Calculated properties

Task: estimate the DFT-LDA result for CaCdSi2O6 [C2/c].
Answer: mean separation ⟨d⟩ between cadmium and its 6 closest neighbors 2.244 angstrom

Task: estimate the GGA-PBEsol result for monoclinic CdMg2O3 [P21/m].
Answer: mean separation ⟨d⟩ between cadmium and its 6 closest neighbors 2.307 angstrom

Q: What does r2SCAN meta-GGA give for CaCd3C4O12 [P-1]?
A: The mean separation ⟨d⟩ between cadmium and its 6 closest neighbors is 2.315 angstrom.

Task: estimate the GGA-PBE result for triclinic CdZnMg10O12 [P-1].
Answer: mean separation ⟨d⟩ between cadmium and its 6 closest neighbors 2.271 angstrom

Task: estimate the GGA-PBEsol result for monoclinic V2CdZnO7 [C2].
Answer: mean separation ⟨d⟩ between cadmium and its 6 closest neighbors 2.321 angstrom and mean separation ⟨d⟩ between zinc and its 6 closest neighbors 2.104 angstrom

Task: estimate the GGA-PBE result for monoclinic CdZnMg8O10 [P2/m].
Answer: mean separation ⟨d⟩ between cadmium and its 6 closest neighbors 2.302 angstrom and mean separation ⟨d⟩ between zinc and its 6 closest neighbors 2.219 angstrom